Computed values

| Compound | Symmetry | System | Functional | Result |
|---|---|---|---|---|
| MnPd12Bi3 | Im-3m, #229 | - | r2SCAN | mass density 12.24 g/cm^3; formation energy with respect to competing phases -2 meV atom⁻¹; crystal binding energy relative to isolated atoms 3.98 eV per atom; Fermi-level density of states 0.34 per eV per atom |
| Zr5Si3B | P63/mcm, #193 | - | r2SCAN | atomic volume 17.5 A^3/atom |
| MoGeAs | C2/m, #12 | (001)-oriented surface | r2SCAN | work function Φ 4.99 eV |
| LiAg6Cd | P4/mmm, #123 | - | r2SCAN | modulus of rigidity 23 GPa; modulus of elasticity 62 GPa |
| YNi2Ge2 | I4/mmm, #139 | - | r2SCAN+rVV10 | ΔH_f -0.73 eV per atom |
| Sr3Zn2P4 | C2/m | - | r2SCAN+rVV10 | atomic volume 22.6 A^3/atom |
| MgIrIn2 | Cmcm, #63 | - | r2SCAN | ΔH_f -0.32 eV per atom |
| BaIn2Te2S2 | Cccm, #66 | - | Boltzmann equation in r2SCAN | relative coherence contribution to the lattice thermal conductivity at 300 K (BTE, r2SCAN) 8.15 %; κ_ph anisotropy ratio (max/min, 300 K, r2SCAN-BTE) 2.53; lowest directional κ_L at 300 K (r2SCAN, phonon BTE) 0.73 W m⁻¹ K⁻¹; mean fractional phonon linewidth at T = 300 K from r²SCAN Boltzmann transport calculations 3.10 %; directionally averaged lattice thermal conductivity κ_L at 300 K from the r2SCAN phonon BTE 1.14 W m⁻¹ K⁻¹ |